First-principles data

At the DD-r2SCANH with spin-orbit coupling level, RbAgHgTe2 (I-4m2) shows a difference between the lowest direct and fundamental band gaps (E_dir − Eg) in DD-r2SCANH of 0.07 eV.

At the r2SCAN+U level, Li2NiPdF6 (I4/mmm) shows a maximum local magnetic moment of 1.67 μB and a Js of 0.00 T.

At the PBEsol level, Ag2NiO2 (R-3m) shows a mass per unit volume of 8.68 g cm⁻³ and a D(EF) of 0.59 per eV per atom.

According to r2SCANh, In5RbS8 (C2/m) has a theoretical direct band gap of 2.62 eV, a mass per unit volume of 4.53 g cm⁻³ and an energy relative to competing phases of 1 meV/atom.

At the r2SCAN+rVV10 level, AuAs (P2_12_12_1) shows a V/N of 21 A^3/atom.

At the r2SCAN level, Cu2FeO4 (I41/amd) shows a theoretical energy band gap of 0.0 eV.

According to r2SCAN, Sr6Mn5Re6O32 (R-3) has a V/N of 14 A^3/atom.

According to r2SCAN+D4, PNH3Br3 (P-1) has a V/N of 20 A^3/atom.

At the r2SCAN level, MgAl2ZrN4 (R3m) shows a ΔHf of -1.6 eV/atom.

According to PBE, NiLuP (Pnma) has a magnetic moment of 0.0 μB per atom.

According to r2SCAN, AlFe4V2Si (R-3m) (nonmagnetic calculation) has a mass per unit volume of 7.16 g cm⁻³, a cohesion energy of 4.81 eV/atom and a D(EF) of 1.107 per eV per atom.

At the PBE0 level, Nb2Zr3Ca4F30 (C2/m) shows a magnetic moment of 0.0 μB per atom.

According to r2SCAN, RhTi3C2 (P6_3/mmc) has a ΔHf of -0.9 eV/atom.

At the r2SCAN+U level, Cs2RbMnF6 (I4/mmm) shows a V/N of 20 A^3/atom.

According to PBE, Cd2PdNd (Cmcm) has a V/N of 23 A^3/atom.

At the HSE06 level, Na2GeTeO6 (P-31c) shows a theoretical direct band gap of 5.04 eV, a mass per unit volume of 4.73 g cm⁻³ and an energy relative to competing phases of -49 meV/atom.

According to r2SCAN with independent particles and HSE06's gap, where absorption reaches 1 per μm, NbYO4 (P2/c) (gap: HSE06, wavelength: 589, thickness: 500) (remark: by direct transitions alone, 0.44 eV above the indirect gap) has an absorption onset (α = 1 μm⁻¹) of 5.42 eV.

At the PBE level, V6O13 (C2/m) shows a maximum local magnetic moment of 0.74 μB, a Js of 0.21 T, an unsigned degree of spin polarisation at EF of 94 % and an energy gain of the FM state over the most stable alternative spin configuration of 2 meV per magnetic atom.

At the a study of an altermagnet's splitting in HSE06 (with r2SCAN+U's k-mesh correction) level, Cr2RbF6 (C2/c) (remark: from a coarse k-mesh) shows a mean altermagnetic spin-splitting energy calculated with the HSE06 hybrid functional of 0.036 eV.

According to r2SCAN, L12 Ni3Co (Pm-3m) has a mass per unit volume of 9.20 g cm⁻³, an energy relative to competing phases of 26 meV/atom, a cohesion energy of 4.66 eV/atom and a D(EF) of 1.11 per eV per atom.

According to r2SCAN+rVV10, Ba2PCl (R-3m) has a magnetic moment of 0.0 μB per atom.

At the r2SCAN level, SiO2 (I4_1/amd) shows a magnetic moment of 0.0 μB per atom.

According to r2SCAN, CoFe3 (P4/mmm) has a ΔHf of -0.1 eV/atom.

According to r2SCAN+D3, TaHgS2 (R-3m) has a ΔHf of -0.9 eV/atom.